First-principles data

When a polar o-phase (Pca21) ZrO2 (101) film with 8 layers of metal ions and vacuum on both sides (c as the polar axis, uptake of 3 NH3 per surface in a 37 Å² cell) is calculated with r²SCAN+rVV10 (remark: not checked against measurements; it may have no barrier to the lower form; sensitive to the arrangement of H; only metastable; the k-mesh can miss a band edge), the ionisation energy EI on the P+ side is 3.34 eV, the ionisation energy at the polarisation's negative face is 5.21 eV, the electron affinity of the positive polar surface is 0.70 eV, the electron affinity χ of the negatively poled surface is 2.57 eV and the theoretical bandgap (counting any surface states) is 2.6 eV.

We ran one-shot HSE06 on r²SCAN+rVV10 orbitals and geometries on a free-standing Hf0.5Zr0.5O2 slab (parent phase: tetragonal P42/nmc, orientation: (100), cation layers: 8) (1×2 periodicity, adsorbate-free, plane-by-plane Hf/Zr alternation, hkl relative to a 3.6 × 3.6 × 5.2 Å cell) (remark: not checked against measurements; the film left that phase as it relaxed, and what it became depends on the search; the k-mesh can miss a band edge) and found that its mean ionization potential (IP) of the top and bottom surfaces is 6.73 eV, its EA (average of both surfaces) is 1.50 eV and its theoretical bandgap (counting any surface states) is 5.2 eV.